Simulation summary

YSb15O24 in Pm, #6; r2SCAN; closest approach in energy of the top valence band to the next lower band around the VBM 0.03 eV; minimum eigenvalue of the hole effective-mass tensor 4.59 m_e; maximum eigenvalue of the hole effective-mass tensor 10.51 m_e; absolute VBM offset between spin channels 0.00 eV; separation ΔE between the top valence band and the next lower band at the hole band edge 0.17 eV